| Crystal | Symmetry | Case | Theory | Remark | Result |
|---|---|---|---|---|---|
| cubic F1 Na3 Te1 | Pm-3m, no. 221 | -0.8% biaxial strain in the (001) plane | DFT (LDA) | - | strain energy 0.628 meV/atom; average in-plane normal stress (+ tensile, − compressive) -0.673 GPa |
| tetragonal Bi1 Pb2 Sr1 | P4/mmm, no. 123 | +1.6% biaxial strain in the (110) plane, other dimensions held | DFT-PBEsol | - | theoretical E_gap 0.00 eV |
| orthorhombic Pd2 Ta1 | Immm, no. 71 | -0.75% uniaxial strain along [001] | DFT-HSE06 | - | theoretical E_gap 0.00 eV |
| hexagonal Ba2 Cu1 P2 Pd1 | P-6m2, no. 187 | - | DFT-PBEsol | - | ΔE_f -0.89 eV per atom |
| Hf2ZrTi3Al6 | C2/m | - | DFT-PBEsol | - | ΔE_f -0.40 eV per atom |
| orthorhombic Cr2 Fe6 Mo1 Si3 | Immm, no. 71 | - | DFT-PBEsol | - | mass per unit volume 7.838 g/cm³; ⟨d_NN⟩ 2.394 Å; unit cell dimension a 3.999 Å; unit-cell edge length b 5.478 Å; cell parameter along the c axis 11.98 Å; average bond length from Cr to its 8 closest atoms 2.412 Å |
| Li3VSe2Te2 | Cmm2 | - | HISS | - | theoretical minimum vertical band gap 2.673 eV; harmonic average of the effective mass of holes over crystal directions 1.074 m_e; Hill-averaged shear modulus G_H 4.52 GPa; isotropic Young's modulus in the Voigt–Reuss–Hill (VRH) scheme 11.70 GPa; ν_H 0.294; isotropic aggregate V_P 2.242 km s⁻¹ |
| CV2 | P-3m1 | +1.2% uniaxial strain along [11-20] | DFT-PBEsol | doubtful: the cells may differ in a second way, such as a distortion that only some of them made, so their differences needn't come from the stated change | DOS near E_F (about ±0.2 eV) 0.519 states/eV per atom; average Fermi velocity 3.410 10⁵ m/s; uniaxial tensile stress (negative in compression) -1.389 GPa |
| orthorhombic Ba1 Mn1 Ni1 Sb2 | F222, no. 22 | - | vdW-DF-cx | - | net spin moment 0.66 μB/atom |
| triclinic Cu1 S6 Y3 | P-1, no. 2 | - | DFT-HSE06 | - | theoretical minimum vertical band gap 0.885 eV |
| hexagonal Ag1 H6 Li1 Ru1 | P-6m2, no. 187 | - | DFT-r2SCAN | - | ΔE_f 0.18 eV per atom |
| monoclinic Br1 I5 K2 Li1 Sc1 | Cm, no. 8 | - | DFT-r2SCAN | - | mass per unit volume 3.807 g/cm³; ⟨d_NN⟩ 2.946 Å; unit cell dimension a 10.91 Å; unit-cell edge length b 12.00 Å; cell parameter along the c axis 7.813 Å; lattice angle β of the conventional cell 133.9 ° |